Calculated properties

With DFT-r2SCAN, we obtain for an In atom (bonded to 6 O; 3.90 Å from the defect) at an O vacancy (charge +2; the missing O was bonded to 2 Ga and 3 Zn; nearest metals Zn at 2.1 Å, Ga at 2.2 Å, Zn at 2.4 Å, Zn at 2.4 Å and Ga at 2.8 Å) in low-density non-crystalline InGaZnO<sub>4</sub> (mass density 5.53 g/cm³) (remark: such values missed their lab check, which had only other elements; a learned potential made the glass; includes a lasting rearrangement of the glass) a quadrupole coupling C_Q of ¹¹⁵In of -161 MHz and a field-gradient asymmetry η of 0.50.